Simulation summary

Compound & Symmetry & System & Theory & Remark & Result \\
\hline
Cr$_5$Mn & C2/m, monoclinic & - & MEAM (force field) & - & average volume per atom 12.1 A^3/atom \\
CaOCl & - & neutral oxygen vacancy defect in a sheet, 24-atom cell & r2SCAN meta-GGA & - & electron affinity (EA) 4.10 eV \\
Cd$_4$HgS$_2$Se$_3$ & R3m, rhombohedral & (11$\bar{2}$0) face, 8.5 Å film & Stillinger-Weber (force field) & - & surface formation energy 0.77 J m-2 \\
LaCoPdSb2 & P4/nmm & (110) surface, 4.5 Å film & HSE06 hybrid DFT & doubtful: it includes the strain energy of another functional's geometry & surface formation energy 0.97 J m-2 \\
Al7P5As2 & Cm & In substituting for Al (site 6 of 7), 1 in 21 & HSE06 hybrid DFT & - & computed largest energy gap near the Fermi level 2.146 eV; computed energy gap between occupied and unoccupied states 2.146 eV \\
Ta4InC3 & P63/mmc & Ge substituting for C (site 1 of 2), 5.56% Ge & r2SCAN meta-GGA & - & a-axis length 3.175 Å; c 25.02 Å; average distance from the dopant site to its 6 nearest neighbors 2.457 Å; relative change in volume per atom 2.168 % \\
Sc$_3$GaO & P6$_3$/mmc, hexagonal & (10$\bar{1}$0) face, 15.8 Å film & SevenNet-l3i5 (machine-learned potential) & - & surface formation energy 1.10 J m-2 \\
LiIrPb2O6 & R3 & neutral Li interstitial, 30-atom cell & DFT-LDA & - & DOS within ~0.4 eV of E$_F$ 0.408 states/eV per atom \\